Calculated properties

- V_Si + 3 H near the Si₂N₂O/Si(001) interface, Si side of interface 1, d = 3.5 Å: HISS (remark: one site in one model; shallow levels aren't counted; includes a wider rearrangement of the stack; a broken-symmetry spin state) stable charge state q for E_F = E_V (Si) 2 e, most stable charge state for a Fermi level at the Si conduction-band edge 0.00 e
- interstitial C near the Si₄O₅N₂/Si(001) interface, 0.7 Å into the Si from interface 2, bonded to 1 H + 3 Si at charge +2, bonded to 3 Si at charge -2: DFT-HSE06 (remark: one site in one model; shallow levels aren't counted; the defect moves or rebonds away from this site) stable charge state q for E_F = E_V (Si) 2 e, most stable charge state for a Fermi level at the Si conduction-band edge 0.00 e
- P on Si's site near the interface of HfO2/SiO2 on Si(001), 2.1 Å into the Si from interface 1, the upper (001) face of Si against SiO2: HISS (remark: one site in one model; shallow levels aren't counted; includes a wider rearrangement of the stack) stable charge state q for E_F = E_V (Si) 1 e, most stable charge state for a Fermi level at the Si conduction-band edge 0.00 e
- interstitial O near the interface of SiO₂ on Si(001) subjected to 1.5% biaxial tensile strain, d = 5.1 Å into a-SiO₂ (interface 2), coordination 1 O + 1 Si for charge 0 and 2 Si for charge -2: DFT-HSE06 (remark: one site in one model; shallow levels aren't counted; the defect moves or rebonds away from this site; its depth differs with its charge) stable charge state q for E_F = E_V (Si) 0.00 e, most stable charge state for a Fermi level at the Si conduction-band edge -2 e